First-principles data

## OH-terminated α-cristobalite SiO2(101) with 4.9 OH nm⁻² as single silanols, reaction O-SiH3* + MeOH → O-SiH2(OMe)* + H2 (co-reactant's ligand exchange; following O-H* + SiH3(NiPr2) → O-SiH3* + HNiPr2; the grafted Si is bonded to one O of the surface), cell area 1.63 nm²
transition-state theory on RPBE//r2SCAN+rVV10 results
remark: r2SCAN+rVV10 missed its lab check on barriers; a higher saddle may lie on the way
log10 of the pseudo-first-order rate constant (s⁻¹) for reaction of a free site with the gas at 1 Torr and 100 °C: -16.4
log10 of the pseudo-first-order rate constant (s⁻¹) for reaction of a free site with the gas at 1 Torr and 200 °C: -13.0
log10 of the pseudo-first-order rate constant (s⁻¹) for reaction of a free site with the gas at 1 Torr and 300 °C: -10.9
log10 of the pseudo-first-order rate constant (s⁻¹) for reaction of a free site with the gas at 1 Torr and 400 °C: -9.3
log10(k/s⁻¹) from the adsorbed state at 100 °C: -8.1
log10(k/s⁻¹) from the adsorbed state at 200 °C: -4.2